Relaxed structures from a DFT study of cyclo[C(CH3)N(CH3)SiH2N(CH3)] adsorbed on Ni/Si-terminated NiSi(010) (axes b < a < c)

They can include metastable forms and reference structures, such as a clean host or a free molecule. Learned potentials proposed many of the starting structures, and made any amorphous part.

A slab (C4H11N2Ni40Si41), relaxed in rev-vdW-DF2 with the first 32 atoms held:
98
Lattice="11.2008 0 0 -5.6004 10.3126 0 0 0 22.5" pbc="T T F"
Ni 1.742 0.04 6
Ni 7.342 0.04 6
Si -0.473 0.931 6
Si 5.128 0.931 6
Ni 1.058 2.618 6
Ni 6.659 2.618 6
Si 3.273 3.509 6
Si 8.873 3.509 6
Ni 1.742 5.196 6
Ni 7.343 5.196 6
Si -0.473 6.087 6
Si 5.128 6.087 6
Ni 1.058 7.774 6
Ni 6.659 7.774 6
Si -2.328 8.666 6
Si 3.273 8.666 6
Si 2.328 1.647 7.682
Si 7.928 1.647 7.682
Ni -1.058 2.538 7.682
Ni 4.542 2.538 7.682
Si 0.473 4.225 7.682
Si 6.073 4.225 7.682
Ni -1.742 5.117 7.682
Ni 3.858 5.117 7.682
Si -3.273 6.803 7.682
Si 2.328 6.803 7.682
Ni -1.058 7.695 7.682
Ni 4.542 7.695 7.682
Si 0.473 9.382 7.682
Si 6.073 9.382 7.682
Ni -1.742 10.273 7.682
Ni 3.858 10.273 7.682
Si 5.177 0.897 9.318
Ni 1.039 2.639 9.344
Si 3.215 3.537 9.292
Ni 1.728 5.225 9.343
Si 5.125 6.119 9.336
Ni 1.729 0.044 9.399
Ni 7.36 0.041 9.367
Si -0.477 0.931 9.366
Ni 6.694 2.626 9.37
Si 8.883 3.524 9.35
Ni 7.359 5.213 9.352
Si -0.478 6.084 9.363
Ni 1.049 7.776 9.378
Ni 6.654 7.791 9.351
Si -2.334 8.658 9.358
Si 3.269 8.672 9.364
Ni 4.558 2.539 10.825
Si 2.388 1.691 10.994
Ni -1.042 2.559 11.028
Si 6.018 4.27 10.962
Ni 3.842 5.135 10.976
Si -3.262 6.784 11.032
Ni 4.485 7.689 11.047
Si 0.439 9.361 11.036
Si 6.019 9.356 11.05
Ni -1.73 10.269 11.009
Si 7.965 1.644 11.063
Si 0.531 4.237 11.104
Ni -1.706 5.107 11.069
Si 2.278 6.749 11.091
Ni -1.096 7.674 11.067
Ni 3.88 10.289 11.095
Ni 1.721 0.103 12.48
Ni 6.573 2.688 12.463
Ni 7.281 5.218 12.525
Ni 7.283 0.088 12.561
Si 5.148 0.953 12.648
Ni 1.271 2.672 12.637
Si 3.454 3.463 12.626
Si 8.757 3.493 12.636
Ni 1.016 7.79 12.584
Ni 6.634 7.774 12.557
Si 3.12 8.658 12.643
Si -0.391 1.078 12.713
Si -0.421 6.035 12.739
Si 5.15 6.032 12.68
Si -2.463 8.665 12.654
Ni 1.849 5.173 12.796
N -1.653 3.202 14.265
C -0.778 1.998 14.449
Si 0.148 4.468 14.461
H 1.72 5.003 14.483
N 0.559 2.69 14.573
H 1.828 1.121 15.234
H 8.201 4.534 15.169
H 9.025 0.692 15.418
H 2.462 2.768 15.448
H 7.789 2.82 15.435
C 8.623 3.537 15.373
C 1.553 2.154 15.51
H 10.719 0.237 15.65
C 10.033 1.095 15.601
H -0.193 4.995 15.825
H 9.155 3.581 16.334
H 1.181 2.171 16.548
H 10.039 1.598 16.581

A slab (C4H11N2Ni40Si41), relaxed in rev-vdW-DF2 with the first 32 atoms held:
98
Lattice="11.2008 0 0 -5.6004 10.3126 0 0 0 22.5" pbc="T T F"
Ni 1.742 0.04 6
Ni 7.342 0.04 6
Si -0.473 0.931 6
Si 5.128 0.931 6
Ni 1.058 2.618 6
Ni 6.659 2.618 6
Si 3.273 3.509 6
Si 8.873 3.509 6
Ni 1.742 5.196 6
Ni 7.343 5.196 6
Si -0.473 6.087 6
Si 5.128 6.087 6
Ni 1.058 7.774 6
Ni 6.659 7.774 6
Si -2.328 8.666 6
Si 3.273 8.666 6
Si 2.328 1.647 7.682
Si 7.928 1.647 7.682
Ni -1.058 2.538 7.682
Ni 4.542 2.538 7.682
Si 0.473 4.225 7.682
Si 6.073 4.225 7.682
Ni -1.742 5.117 7.682
Ni 3.858 5.117 7.682
Si -3.273 6.803 7.682
Si 2.328 6.803 7.682
Ni -1.058 7.695 7.682
Ni 4.542 7.695 7.682
Si 0.473 9.382 7.682
Si 6.073 9.382 7.682
Ni -1.742 10.273 7.682
Ni 3.858 10.273 7.682
Si 5.159 0.926 9.34
Ni 1.038 2.614 9.33
Si 3.245 3.526 9.325
Si 8.849 3.503 9.331
Si -0.443 6.088 9.315
Si 5.136 6.125 9.346
Ni 1.064 7.793 9.349
Si -2.339 8.674 9.34
Ni 1.732 0.034 9.403
Ni 7.354 0.038 9.362
Si -0.485 0.917 9.366
Ni 6.657 2.637 9.357
Ni 1.733 5.22 9.401
Ni 7.346 5.219 9.353
Ni 6.659 7.796 9.361
Si 3.293 8.67 9.37
Si 2.355 1.679 11.006
Ni -1.097 2.523 11.022
Ni 4.528 2.569 10.968
Si 0.45 4.155 11.024
Si 6.059 4.26 11.025
Ni -1.725 5.102 10.969
Ni 3.862 5.15 10.973
Ni -1.066 7.667 10.993
Ni -1.696 10.307 11.021
Si 7.903 1.617 11.052
Si -3.262 6.791 11.056
Si 2.299 6.871 11.087
Ni 4.522 7.692 11.126
Si 0.491 9.342 11.069
Si 6.054 9.324 11.1
Ni 3.858 10.268 11.075
Ni 1.741 0.106 12.515
Ni 1.781 5.19 12.465
Si -2.344 8.753 12.543
Ni 7.277 0.107 12.631
Ni 1.098 2.639 12.589
Ni 6.615 2.683 12.558
Si 8.729 3.481 12.596
Si -0.33 6.022 12.562
Si -0.402 0.943 12.685
Si 5.159 0.984 12.658
Si 3.26 3.484 12.677
Ni 7.36 5.245 12.69
Si 5.189 6.007 12.657
Si 3.094 8.671 12.698
Ni 6.757 7.743 12.78
Ni 0.95 7.827 12.773
N -1.037 6.148 14.25
Si -2.972 6.71 14.318
N -1.767 8.295 14.27
C -0.447 7.554 14.365
H 6.829 7.902 14.376
H -1.19 4.192 14.976
H -3.023 9.791 15.049
H 0.434 4.902 15.162
C -0.645 5.117 15.226
H -1.284 10.162 15.169
C -2.033 9.36 15.262
C 0.323 7.811 15.644
H 1.219 7.177 15.661
H 0.667 8.853 15.673
H -3.166 6.46 15.785
H -0.916 5.422 16.246
H -2.033 8.953 16.282
H -0.263 7.607 16.559

A slab (C4H11N2Ni40Si41), relaxed in rev-vdW-DF2 with the first 32 atoms held:
98
Lattice="11.2008 0 0 -5.6004 10.3126 0 0 0 22.5" pbc="T T F"
Ni 1.742 0.04 6
Ni 7.342 0.04 6
Si -0.473 0.931 6
Si 5.128 0.931 6
Ni 1.058 2.618 6
Ni 6.659 2.618 6
Si 3.273 3.509 6
Si 8.873 3.509 6
Ni 1.742 5.196 6
Ni 7.343 5.196 6
Si -0.473 6.087 6
Si 5.128 6.087 6
Ni 1.058 7.774 6
Ni 6.659 7.774 6
Si -2.328 8.666 6
Si 3.273 8.666 6
Si 2.328 1.647 7.682
Si 7.928 1.647 7.682
Ni -1.058 2.538 7.682
Ni 4.542 2.538 7.682
Si 0.473 4.225 7.682
Si 6.073 4.225 7.682
Ni -1.742 5.117 7.682
Ni 3.858 5.117 7.682
Si -3.273 6.803 7.682
Si 2.328 6.803 7.682
Ni -1.058 7.695 7.682
Ni 4.542 7.695 7.682
Si 0.473 9.382 7.682
Si 6.073 9.382 7.682
Ni -1.742 10.273 7.682
Ni 3.858 10.273 7.682
Ni 7.328 0.064 9.345
Si -0.446 0.957 9.324
Si 3.246 3.483 9.334
Ni 7.371 5.205 9.347
Si 5.19 6.081 9.308
Si 3.225 8.688 9.299
Ni 1.768 0.044 9.369
Si 5.117 0.937 9.368
Ni 1.058 2.635 9.361
Ni 6.657 2.642 9.369
Si 8.885 3.534 9.364
Ni 1.713 5.195 9.378
Si -0.49 6.08 9.371
Ni 1.028 7.786 9.351
Ni 6.696 7.784 9.4
Si -2.307 8.672 9.364
Ni 3.851 5.103 10.893
Ni 4.543 7.714 10.883
Ni 3.874 10.301 10.946
Si 2.349 1.629 11.044
Si 7.927 1.641 11.014
Ni 4.527 2.537 11.036
Ni -1.077 2.552 11.039
Si 2.392 6.831 10.96
Si 0.464 9.375 11.044
Si 6.034 9.411 11.007
Si 0.468 4.222 11.094
Si 6.041 4.269 11.051
Ni -1.704 5.134 11.143
Si -3.286 6.715 11.092
Ni -1.074 7.68 11.072
Ni -1.708 10.263 11.11
Ni 6.642 2.666 12.546
Ni 1.814 5.286 12.518
Ni 6.562 7.748 12.52
Ni 1.237 7.865 12.519
Ni 1.701 0.046 12.561
Ni 7.398 0.063 12.552
Ni 1.065 2.616 12.569
Si 8.713 3.505 12.58
Si 4.957 6.106 12.627
Si -2.457 8.618 12.636
Si -0.437 0.882 12.684
Si 5.255 0.909 12.692
Si 3.186 3.492 12.656
Si -0.312 6.213 12.742
Si 3.376 8.687 12.671
Ni 7.162 5.232 12.848
N -2.019 7.939 14.325
H 6.978 4.999 14.402
H -1.325 3.985 14.577
Si -3.43 6.561 14.552
C -1.008 6.816 14.563
H 0.769 8.036 14.889
N -1.918 5.918 15.243
H -2.979 9.585 15.218
H -1.198 9.627 15.348
C 0.208 7.221 15.385
C -2.081 8.97 15.39
C -1.525 4.573 15.521
H 0.896 6.368 15.47
H 6.882 7.176 15.584
H 8.881 4.046 16.066
H -0.595 4.527 16.111
H -0.078 7.545 16.398
H -2.156 8.495 16.378
